Calculated properties

r²SCAN+rVV10 gives BiPtI [P4/nmm] a shear modulus of 19 GPa and a Young's modulus of 49 GPa.
r2SCAN predicts that Rh2GeAs [Pmn2_1] has a shear modulus of 84 GPa and a Young's modulus of 219 GPa.
r²SCAN+U predicts that scheelite-type CaMoO4 [I41/a] has a shear modulus of 41 GPa and a Young's modulus of 105 GPa. Measurements on it find a shear modulus of 40 GPa (tetragonal, single crystal, 298 K, Hill average of single-crystal constants, adiabatic, ultrasonic pulse) and a Young's modulus of 103 GPa.
r²SCAN+D4 predicts that V(NH3)O2F [Pc] has a shear modulus of 25 GPa and a Young's modulus of 60 GPa.
r2SCAN gives Li2TiN2 [P-3m1] a shear modulus of 127 GPa and a Young's modulus of 290 GPa.
r2SCAN predicts that Sc4ZrN4 [C2/m] has a shear modulus of 134 GPa and a Young's modulus of 320 GPa.
r2SCAN predicts that BiMo2O7 [P2/c] has a shear modulus of 42 GPa and a Young's modulus of 108 GPa.
r2SCAN predicts that Sr2MgCdAs2Se [P2/m] has a shear modulus of 34 GPa and a Young's modulus of 84 GPa.
PBEsol gives AcNbO4 [P2/c] a shear modulus of 51 GPa and a Young's modulus of 137 GPa.
r2SCAN gives V7Mn6Fe2 [I4/mmm] a shear modulus of 94 GPa and a Young's modulus of 216 GPa.
r2SCAN gives Ca7H12Cl2 [P-6] a shear modulus of 37 GPa and a Young's modulus of 89 GPa.
r2SCAN predicts that Ba4TcO6 [R-3c] has a shear modulus of 41 GPa and a Young's modulus of 106 GPa.